| Formula | Space group | Method | net magnetization [μB/atom] |
|---|---|---|---|
| Na3MgRu2O6 | #2 | r2SCAN | 0.0 |
| Li2PaPuCl8 | #2 | r2SCAN+U | 0.6 |
| VNi6Ir2 | #12 | r2SCAN | 0.4 |
| Cu6CrO8 | #225 | r2SCAN+U | 0.0 |
| AgSeBr4 | #15 | r2SCAN+rVV10 | 0.0 |
| TaCoRuRh | Pmmm | r2SCAN | 0.0 |
| Rb3Ac3PuO8 | R-3m | r2SCAN | 0.3 |
| RbFe2Cl6 | #5 | r2SCAN+U+rVV10 | 0.0 |
| AgCuFe2O4 | #187 | r2SCAN+U | 0.0 |
| layered double perovskite La2CuSnO6 | - | r2SCAN+U | 0.0 |
| Ce2YbPdPt2Sn3 | #38 | r2SCAN | 0.0 |
| Ti4Mn3Ru | #123 | r2SCAN | 0.3 |
| Na3Ca3OsO8 | R-3m | r2SCAN | 0.1 |
| ZrCoRu2B | #123 | r2SCAN | 0.0 |
| monoclinic LuNiO3 | - | r2SCAN+U | 0.2 |
| Sr2UPuO6 | #14 | r2SCAN+U | 0.6 |